Calculated properties

- Ga<sub>2</sub>Mg<sub>2</sub>S<sub>5</sub> (No. 164): r2SCAN+rVV10 m<sub>h</sub>* (ab plane) 1.4 m0